First-principles data

- Ag4Br4SSr4Te3 (I4mm, no. 107): r²SCAN (remark: doubtful: the cell and its end members may not have kept one structure) E_mix (ref. SrAgTeBr and SrAgSBr, both P4/nmm) 4.476 meV atom⁻¹